compound  symmetry  system  theory  isotropic ¹³C hyperfine coupling a [MHz]  axial ¹³C hyperfine coupling b (A∥ = a + 2b) [MHz]  net spin on the atom (in its Voronoi cell) [electrons]
4H-SiC  P63mc  magnesium at the silicon position, 4H polytype, charge +1, spin 3/2, on the quasi-cubic site of Si, about C3v symmetry, nucleus: C with 3 Si at 1.86 Å and 1 Mg at 2.16 Å, with the most spin, mean of 4 alike  PBEsol on HSE06 geometries  7.51  9.72  0.341